DFT results

amorphous indium gallium oxide with an atomic In:Ga ratio of 1:2, In atom (bonded to 6 O; 3.35 Å from the defect) at interstitial H (charge -1; as H on metal; nearest metals Ga at 1.7 Å, Ga at 1.9 Å, In at 3.3 Å, Ga at 3.4 Å and Ga at 3.4 Å) / LAK on r2SCAN geometries (remark: such values missed their lab check, which had only other elements; a learned potential made the glass; usually not the lowest form at this charge; the sign means little, as η is near 1) / C_Q(¹¹⁵In): -206 MHz
a-In–Ga–Zn–O with cation ratio In:Ga:Zn = 3:1:1, In atom (bonded to 5 O; 3.59 Å from the defect) at interstitial H (charge -1; as H on metal; nearest metals In at 1.9 Å, In at 1.9 Å, Ga at 3.2 Å, Ga at 3.3 Å and Ga at 3.3 Å) / HSE06 on r2SCAN geometries (remark: such values missed their lab check, which had only other elements; a learned potential made the glass; usually not the lowest form at this charge; the sign means little, as η is near 1) / C_Q(¹¹⁵In): -285 MHz
a-In–Ga–Zn–O with cation ratio In:Ga:Zn = 3:2:1, In atom (bonded to 5 O; 3.59 Å from the defect) at interstitial H (charge +1; as a hydroxyl; nearest metals Ga at 2.4 Å, In at 2.5 Å, In at 2.8 Å, In at 2.9 Å and In at 3.0 Å) / LAK on r2SCAN geometries (remark: such values missed their lab check, which had only other elements; a learned potential made the glass) / C_Q(¹¹⁵In): 243 MHz
In$_2$O$_3$ in the amorphous state, In atom (bonded to 5 O at 2.07 to 2.24 Å), quenched, defect-free, sample ID 5 / r2SCAN with semicore states (remark: such values missed their lab check, which had only other elements; a learned potential made the glass) / C_Q(¹¹⁵In): -244 MHz
amorphous In-Zn oxide (In:Zn = 5:1), In atom (bonded to 6 O at 2.17 to 2.28 Å), defect-free, quenched sample 6 / r2SCAN with semicore states (remark: such values missed their lab check, which had only other elements; a learned potential made the glass) / C_Q(¹¹⁵In): 149 MHz
amorphous indium gallium oxide with an atomic In:Ga ratio of 2:1, In atom (bonded to 6 O; 3.98 Å from the defect) at an O vacancy with one H 4.4 Å away (charge +1; as H on metal; the missing O was bonded to 1 In and 2 Ga; the metals nearest to the vacant site are Ga at 2.1 Å, Ga at 2.5 Å, In at 2.7 Å, In at 3.1 Å and Ga at 3.2 Å) / LAK on r2SCAN geometries (remark: such values missed their lab check, which had only other elements; a learned potential made the glass) / C_Q(¹¹⁵In): 122 MHz
amorphous indium zinc oxide with an atomic In:Zn ratio of 2:1, In atom (bonded to 5 O at 2.05 to 2.28 Å), quenched, defect-free, sample ID 5 / r2SCAN with semicore states (remark: such values missed their lab check, which had only other elements; a learned potential made the glass) / C_Q(¹¹⁵In): -275 MHz
amorphous In-Ga-Zn oxide (In:Ga:Zn = 2:3:1), In atom (bonded to 5 O at 2.08 to 2.16 Å), defect-free, quenched sample 7 / r2SCAN with semicore states (remark: such values missed their lab check, which had only other elements; a learned potential made the glass) / C_Q(¹¹⁵In): 314 MHz
a-In–Ga–Zn–O with cation ratio In:Ga:Zn = 10:1:1, In atom (bonded to 6 O; to 5 O without the defect; 3.48 Å from the defect) at an O vacancy with one H 2.3 Å away (charge -1; as H on metal; the missing O was bonded to 3 In; the metals nearest to the vacant site are In at 1.5 Å, In at 1.9 Å, In at 2.3 Å, In at 3.1 Å and In at 3.5 Å) / LAK on r2SCAN geometries (remark: such values missed their lab check, which had only other elements; a learned potential made the glass; it may ionize in a larger cell; metals trap two of the electrons, and in HSE06 such forms are almost never as stable as charge +1) / C_Q(¹¹⁵In): 293 MHz
amorphous InGaZnO$_4$ with a low mass density of 5.24 g cm⁻³, In atom (bonded to 4 O; to 5 O without the defect; 1.73 Å from the defect) at an O vacancy with one H 3.7 Å away (charge -1; as H on metal; the missing O was bonded to 1 In and 2 Zn; the metals nearest to the vacant site are In at 1.7 Å, Zn at 1.8 Å, Zn at 1.9 Å, Zn at 2.5 Å and Zn at 3.2 Å) / r2SCAN (remark: such values missed their lab check, which had only other elements; a learned potential made the glass; metals trap two of the electrons, and in HSE06 such forms are almost never as stable as charge +1) / C_Q(¹¹⁵In): 335 MHz / η$_Q$: 0.20
a-In–Ga–Zn–O with cation ratio In:Ga:Zn = 2:1:3, In atom (bonded to 5 O; 3.15 Å from the defect) at an O vacancy holding two H (charge 0; as two H on metals; the missing O was bonded to 3 In and 1 Zn; nearest metals In at 2.0 Å, In at 2.1 Å, Zn at 2.5 Å, In at 2.6 Å and Zn at 3.2 Å) / HSE06 on r2SCAN geometries (remark: such values missed their lab check, which had only other elements; a learned potential made the glass) / C_Q(¹¹⁵In): 197 MHz
amorphous indium gallium oxide with an atomic In:Ga ratio of 1:1, In atom (bonded to 6 O; 3.38 Å from the defect) at an O vacancy holding one H (charge -1; as H on metal; the missing O was bonded to 2 In and 2 Ga; nearest metals Ga at 1.9 Å, In at 2.1 Å, In at 2.2 Å, Ga at 2.3 Å and Ga at 3.6 Å) / HSE06 on r2SCAN geometries (remark: such values missed their lab check, which had only other elements; a learned potential made the glass; metals trap two of the electrons, and in HSE06 such forms are almost never as stable as charge +1; the sign means little, as η is near 1) / C_Q(¹¹⁵In): 200 MHz